{"compound": "amorphous InGaZnO4 of low density (5.53 g/cm³)", "system": "Zn atom (neighbours O at 1.98, 2.03 and 2.09 Å; H at 1.71 Å; nearest metal Zn at 3.02 Å; 1.71 Å from the defect) at an O vacancy holding one H (charge -1; as H on metal; the missing O was bonded to 1 In, 1 Ga and 1 Zn; nearest metals Zn at 1.8 Å, In at 2.4 Å, Ga at 2.8 Å, In at 2.9 Å and Zn at 3.0 Å)", "method": "r2SCAN ΔSCF", "remark": "not checked against measurements; a learned potential made the glass; metals trap two of the electrons, and in HSE06 such forms are almost never as stable as charge +1; includes a lasting rearrangement of the glass; without the cell's charged background, about 0.2 eV higher per unit of positive charge", "Zn 2p chemical shift in binding energy, referenced to the average of all Zn sites in the defect-free film [eV]": 0.38}